The etch step (*O)3SiF + HF(g) + H2O(g) → (*O)2SiF2 + *OH + H2O(g) (HF breaking the Si-O back bond, with H2O as the proton's relay) on amorphous SiO2 with 4.1 OH per nm² (at a site where one Si atom starts bonded to F at 1.59, O at 1.60, O at 1.62, O at 1.63 Å, 1.45 nm² cell) was studied in transition-state theory on HSE06-D3(BJ)//r²SCAN+rVV10 (remark: r2SCAN+rVV10 missed its lab check on barriers; a higher saddle may lie on the way; one patch of a glass that a learned potential made; one site of one small amorphous model; the reference surface relaxed to a lower form; the surface is metastable, as it has a lower form), where its common logarithm of the elementary-step rate constant in s⁻¹ at 25 °C, referenced to the adsorbed state equals -0.9, its common logarithm of the elementary-step rate constant in s⁻¹ at 250 °C, referenced to the adsorbed state equals 4.3 and its common logarithm of the elementary-step rate constant in s⁻¹ at 600 °C, referenced to the adsorbed state equals 7.1.